DFT results

| Compound | Space group | System | Theory | Result | experiment |
|---|---|---|---|---|---|
| L12 Fe3Ga | Pm-3m | - | PBE | density 8.07 g/cm³; energy above competing phases -49 meV/atom; cohesive energy 4.47 eV/atom; states at Fermi level 0.42 per eV per atom | - |
| FeZrF6 | P-1 | - | r2SCAN+U | density 3.49 g/cm³; energy above competing phases 20 meV/atom | - |
| NdAl3C3 | P-6m2 | - | r2SCAN+rVV10 | density 4.79 g/cm³; energy above competing phases -27 meV/atom | - |
| epsilon-titanium(II) oxide | - | - | r2SCAN+U | density 5.06 g/cm³; energy above competing phases 13 meV/atom; states at Fermi level 0.10 per eV per atom | TiO (Fm-3m): density = 4.92 g/cm³ (crystal contains vacancies, below X-ray density, mass and volume) |
| GeSi2O6 | I-42m | - | PBE | density 2.12 g/cm³; energy above competing phases 22 meV/atom; cohesive energy 5.88 eV/atom | - |
| sulfur(II) bromide | Cc | - | rev-vdW-DF2 | density 3.61 g/cm³ | - |
| RbNb3O2N4 | C2/m | - | r2SCAN+rVV10 | density 4.93 g/cm³; energy above competing phases 35 meV/atom; cohesive energy 6.24 eV/atom | - |
| CuNiO2 | C2/m | - | r2SCAN+U | density 6.65 g/cm³; energy above competing phases 31 meV/atom | - |
| Li2Mn3CuP3 | Imm2 | - | r2SCAN | density 3.97 g/cm³; energy above competing phases 52 meV/atom; cohesive energy 3.58 eV/atom | - |
| WB6 | Pm-3m | - | r2SCAN | density 6.07 g/cm³; energy above competing phases 1011 meV/atom; cohesive energy 5.61 eV/atom; states at Fermi level 0.23 per eV per atom | - |
| Zr5Sn2Te2S10 | Pm | spin-restricted | r2SCAN+rVV10 | density 4.37 g/cm³; cohesive energy 5.24 eV/atom | - |
| Mg4O3F2 | P-3m1 | - | vdW-DF3-opt2 | density 3.31 g/cm³; energy above competing phases 49 meV/atom | - |
| BiHgS2Cl | Pnma | - | r2SCAN+D3 | density 7.05 g/cm³ | - |
| Ba2PdTeO6 | Fm-3m | - | r2SCAN | density 7.07 g/cm³; energy above competing phases 47 meV/atom; cohesive energy 4.66 eV/atom | - |
| KFePdF6 | P42/mmc | - | r2SCAN+U | density 3.83 g/cm³; energy above competing phases 32 meV/atom | - |
| La3Sn2Si | C2/m | - | r2SCAN | density 6.25 g/cm³; energy above competing phases 25 meV/atom; cohesive energy 4.69 eV/atom; states at Fermi level 0.56 per eV per atom | - |
| sylvanite AgAuTe4 | - | - | PBE | density 7.66 g/cm³; energy above competing phases -18 meV/atom; cohesive energy 2.61 eV/atom; states at Fermi level 0.08 per eV per atom | density = 8.2 g/cm³ (sylvanite) |
| Li2FeF4 | Cmmm | - | PBE | density 3.04 g/cm³; energy above competing phases 55 meV/atom; cohesive energy 4.31 eV/atom | - |
| HgPt(CN)2 | Amm2 | - | r2SCAN+rVV10 | density 5.75 g/cm³; energy above competing phases 335 meV/atom; cohesive energy 5.02 eV/atom | - |
| Ni2Ga | Pnma | spin-restricted | PBE | density 8.74 g/cm³; cohesive energy 4.39 eV/atom; states at Fermi level 0.72 per eV per atom | - |
| LaZn2 | Imma | - | PBE | density 6.60 g/cm³; cohesive energy 2.52 eV/atom; states at Fermi level 0.94 per eV per atom | - |
| KMnO2 | P2_1/m | - | r2SCAN+rVV10 | density 3.92 g/cm³; cohesive energy 4.55 eV/atom | - |
| RbKNiP2 | Cmcm | - | r2SCAN | density 3.24 g/cm³; energy above competing phases -12 meV/atom; cohesive energy 3.19 eV/atom | - |
| CdRhF6 | R-3 | - | r2SCAN | density 4.99 g/cm³; energy above competing phases -38 meV/atom; cohesive energy 3.48 eV/atom | - |
| LiMn2F6 | Pc | - | r2SCAN+U | density 3.68 g/cm³; energy above competing phases 13 meV/atom | - |
| CaBe(CO3)2 | I-42d | - | r2SCAN | density 2.77 g/cm³; cohesive energy 6.05 eV/atom | - |
| BaAgGe3 | I4mm | - | r2SCAN | density 6.67 g/cm³; energy above competing phases 46 meV/atom; cohesive energy 3.65 eV/atom; states at Fermi level 0.22 per eV per atom | - |
| Au4Al | F-43m | - | r2SCAN | density 15.74 g/cm³; energy above competing phases 83 meV/atom; cohesive energy 3.59 eV/atom; states at Fermi level 0.26 per eV per atom | Au4Al (cubic, P4132): density = 16.2 g/cm³ |
| LaAuGa | P-6m2 | - | r2SCAN | density 9.44 g/cm³; energy above competing phases 28 meV/atom; states at Fermi level 0.65 per eV per atom | - |
| KMnFeO4 | Pc | - | r2SCAN+U | density 3.71 g/cm³; energy above competing phases -3 meV/atom | - |
| Lu2NiOs3 | P6_3/mmc | - | PBE | density 15.97 g/cm³; energy above competing phases 18 meV/atom; cohesive energy 6.75 eV/atom; states at Fermi level 0.64 per eV per atom | - |
| Ta4BeB7 | P-6m2 | - | r2SCAN | density 12.07 g/cm³; energy above competing phases 32 meV/atom; cohesive energy 7.29 eV/atom; states at Fermi level 0.22 per eV per atom | - |